ZrSSe, 2D form
functional: optB88-vdW
IP: 6.1 eV